DFT (PBEsol) gives CaRh2GaSi (I4mm) an electrical resistivity at 300 K of 14.2 μΩ cm. r2SCAN meta-GGA predicts that IrPdSi2 (Pmn21) has an E_f of -0.66 eV/atom. HSE06 hybrid DFT predicts that BaMgO2 (P4/nmm) (at 4 GPa) has a V/N of 14.5 Å³/atom. MACE-MPA-0 (machine-learned potential) gives MgCdZn2O4 (I-4m2) (remark: without LO-TO splitting) a highest Γ-point phonon frequency of 475 cm^-1.